Computed values

crystal	space group	case	theory	remark	result
zinc-blende ZnSe	-	H-on-Se substitution (H(Se)), charge state +1, off-center H, free-carrier scattering neglected, defect concentration 1×10²⁰ cm⁻³	HSE06 (partly with r²SCAN force constants) + T-matrix and Boltzmann transport	the same calculation in r2SCAN missed its lab check on dopants that give free carriers	lattice thermal conductivity at room temperature with defect scattering from the mass difference only 15.6 W/(m K)
4H-SiC	P63mc	Ru on Si's site, 4H polytype, hexagonal (h) Si site, charge +1, 1 unpaired electron, no free-carrier scattering, 1e20 defects/cm³, averaged over directions	HSE06 (partly with r²SCAN force constants) + T-matrix and Boltzmann transport	the same calculation in r2SCAN missed its lab check on dopants that give free carriers; leaves out scattering by the defect's spin or reorientation; rough, as its electronic state depends on the k-points; the force constants are rough	lattice thermal conductivity at room temperature with defect scattering from the mass difference only 194 W/(m K)
baddeleyite-type hafnium dioxide	-	P-on-O substitution (P(O)), O site with CN = 3, P off-center, q = -1, defect conc. 1E20/cm3, excl. free-carrier scattering, direction-averaged	r²SCAN + T-matrix and Boltzmann transport	this method missed its lab check on dopants that give free carriers; the defect's scattering is probably a little low; the host's anharmonic force constants fit less well than usual	lattice thermal conductivity at room temperature with a boundary scattering length of 20 nm 4.48 W/(m K); lattice thermal conductivity at room temperature with a boundary scattering length of 100 nm 6.54 W/(m K); lattice thermal conductivity at room temperature with a boundary scattering length of 1000 nm 8.93 W/(m K)
ZnInGaO4 (IGZO)	R3m	Co-on-Zn substitution (Co(Zn)), orientationally averaged, ordered configuration, 1×10²⁰ cm⁻³ defects in the +1 charge state with 4 unpaired electrons each, without scattering by free carriers	r²SCAN + T-matrix and Boltzmann transport	this method missed its lab check on dopants that give free carriers; the defect's scattering is probably a little low; leaves out scattering by the defect's spin or reorientation; the change in the bonds probably reaches beyond the atoms calculated; the real, disordered material conducts heat much less well	LTC at room temperature with the defect modelled solely by changes in interatomic force constants 22.3 W/(m K)
bixbyite In2O3	Ia-3	Li on In's site, C2-symmetric In site, charge +1, 1 unpaired electron, no free-carrier scattering, 1e20 defects/cm³	HSE06 (partly with r²SCAN force constants) + T-matrix and Boltzmann transport	the same calculation in r2SCAN missed its lab check on dopants that give free carriers; the defect's scattering is probably a little low; leaves out scattering by the defect's spin or reorientation; rough, as an atom is too loosely held to be harmonic	LTC at room temperature with the defect modelled solely by changes in interatomic force constants 9.17 W/(m K)
MgO (magnesia)	Fm-3m	Cu interstitial defect (Cu(i)), +2 charge state with 1 unpaired e⁻, excluding scattering by free carriers	HSE06 (partly with r²SCAN force constants) + T-matrix and Boltzmann transport	the same calculation in r2SCAN missed its lab check on dopants that give free carriers; the defect's scattering is probably a little low; leaves out scattering by the defect's spin or reorientation; may not be converged in the phonon mesh; rough, as an atom is too loosely held to be harmonic	lattice thermal conductivity at room temperature for a defect concentration of 1 × 10¹⁷ cm⁻³ 54.7 W/(m K); lattice thermal conductivity at room temperature for a defect concentration of 1 × 10¹⁸ cm⁻³ 53.6 W/(m K); phonon thermal conductivity at room temperature and a defect density of 1 × 10¹⁹ cm⁻³ 48.0 W/(m K); phonon thermal conductivity at room temperature and a defect density of 1 × 10²⁰ cm⁻³ 28.2 W/(m K); κL at room temperature with 1 × 10²¹ defects/cm³ 7.83 W/(m K)
diamond cubic Si	Fd-3m	interstitial Ta, charge +2, 3 unpaired electrons, no free-carrier scattering, 1e20 defects/cm³	r²SCAN + T-matrix and Boltzmann transport	this method missed its lab check on dopants that give free carriers; leaves out scattering by the defect's spin or reorientation	lattice thermal conductivity at room temperature with a boundary scattering length of 20 nm 11.0 W/(m K); lattice thermal conductivity at room temperature with a boundary scattering length of 100 nm 18.3 W/(m K); lattice thermal conductivity at room temperature with a boundary scattering length of 1000 nm 25.4 W/(m K)
zinc-blende GaAs	F-43m	Ir on Ga's site, charge +1, 1 unpaired electron, no free-carrier scattering, 1e20 defects/cm³	r²SCAN + T-matrix and Boltzmann transport	this method missed its lab check on dopants that give free carriers; the defect's scattering is probably a little low; leaves out scattering by the defect's spin or reorientation; rough, as its electronic state depends on the k-points	LTC at room temperature with the defect modelled solely by changes in interatomic force constants 18.5 W/(m K)
wurtzite gallium(III) nitride	P63mc	Cu-on-Ga substitution (Cu(Ga)), neutral charge state, spin moment 2 μB, orientationally averaged	PBEsol (partly with r²SCAN force constants) + T-matrix and Boltzmann transport	the same calculation in r2SCAN missed its lab check; leaves out scattering by the defect's spin or reorientation; rough, as its electronic state depends on the k-points; sensitive to a small gap between the defect's levels	lattice thermal conductivity at room temperature for a defect concentration of 1 × 10¹⁷ cm⁻³ 223 W/(m K); lattice thermal conductivity at room temperature for a defect concentration of 1 × 10¹⁸ cm⁻³ 212 W/(m K); phonon thermal conductivity at room temperature and a defect density of 1 × 10¹⁹ cm⁻³ 163 W/(m K); phonon thermal conductivity at room temperature and a defect density of 1 × 10²⁰ cm⁻³ 73.3 W/(m K)
diamond (carbon)	-	Cr on a lattice site (Cr(C)), -1 charge state with 1 unpaired e⁻, excluding scattering by free carriers	r²SCAN + T-matrix and Boltzmann transport	this method missed its lab check on dopants that give free carriers; leaves out scattering by the defect's spin or reorientation; rough, as its electronic state depends on the k-points	lattice thermal conductivity at room temperature for a defect concentration of 1 × 10¹⁷ cm⁻³ 2320 W/(m K); lattice thermal conductivity at room temperature for a defect concentration of 1 × 10¹⁸ cm⁻³ 2160 W/(m K); phonon thermal conductivity at room temperature and a defect density of 1 × 10¹⁹ cm⁻³ 1500 W/(m K); phonon thermal conductivity at room temperature and a defect density of 1 × 10²⁰ cm⁻³ 575 W/(m K)
wurtzite zinc(II) oxide	P63mc	B-on-O substitution (B(O)), orientationally averaged, 1×10²⁰ cm⁻³ defects in the +3 charge state, B displaced on relaxation into an interstitial–vacancy-like pair, without phonon–carrier scattering	r²SCAN + T-matrix and Boltzmann transport	this method missed its lab check on dopants that give free carriers	lattice thermal conductivity at room temperature with defect scattering from the mass difference only 48.0 W/(m K)
AlSb	F-43m	Ta on Al's site, neutral, 2 unpaired electrons, 1e20 defects/cm³	PBEsol (partly with r²SCAN force constants) + T-matrix and Boltzmann transport	the same calculation in r2SCAN missed its lab check; leaves out scattering by the defect's spin or reorientation	lattice thermal conductivity at room temperature with defect scattering from the mass difference only 20.3 W/(m K); LTC at room temperature with the defect modelled solely by changes in interatomic force constants 25.7 W/(m K)